Calculated properties

Formula	Symmetry	Theory	Result
ZrTi2Mn	P4/mmm	DFT (r2SCAN)	bulk elastic modulus 127 GPa
MnAl3	I4/mmm	DFT (r2SCAN)	ρλ figure of merit along the worst transport axis 21.0 ×10⁻¹⁶ Ω m²
TiMoS3	P21/m	DFT (r2SCAN)	principal component of the electric field gradient at the titanium site -2.88 ×10²¹ V/m²; ηQ(Ti) 0.67; modulus of the titanium nuclear quadrupole coupling e²Qq/h 17.2 MHz; highest Ti NQR frequency 3.51 MHz; principal component of the electric field gradient at the molybdenum site -8.83 ×10²¹ V/m²; ηQ(Mo) 0.13
Co2Pt2O7	Fd-3m	r²SCAN+U	bulk elastic modulus 172 GPa